First-principles data

DFT-r2SCAN predicts that YGa(BO3)2 in R-3 has a formation enthalpy of -2.85 eV atom⁻¹.
r²SCAN+rVV10 predicts that SrLuMgInSe5 in Cmc2_1 has a formation enthalpy of -1.62 eV atom⁻¹.
DFT-r2SCAN gives TlCo2ScSe4 in P-3m1 a formation enthalpy of -0.84 eV atom⁻¹.
r²SCAN+U gives Ba5Mo2Tc2O15 in P6_3mc a formation enthalpy of -2.61 eV atom⁻¹.
DFT-r2SCAN gives Ta3V2Os3 in Pmm2 a formation enthalpy of -0.31 eV atom⁻¹.
r²SCAN+U gives CsCuMnF5 in Imma a formation enthalpy of -2.60 eV atom⁻¹.
DFT-PBE predicts that CrSeCl in Pnma has a formation enthalpy of -0.79 eV atom⁻¹.
DFT-r2SCAN gives Li3MgTaO5 in P-1 a formation enthalpy of -2.77 eV atom⁻¹.